First-principles data

r²SCAN+rVV10 gives Nb2ReS3Se3 (space group Cm, No. 8) a volume of 20.1 Å3/atom. PET-OMat-S (machine-learned potential) gives LaMnOTe2 (space group C2/m) a lowest optical phonon frequency at Γ (imaginary shown as negative) of 48.38 1/cm. PET-OMat-S (machine-learned potential) predicts that Ta2MoGe2Si4 (space group C2, No. 5) (under 9 GPa) has a volume of 14.2 Å3/atom. DFT-r2SCAN predicts that Sc4Pt2PdCu (space group R-3m) has a near-Fermi-level density of states (DOS, window half-width ≈ 0.2 eV) of 0.573 states/eV per atom.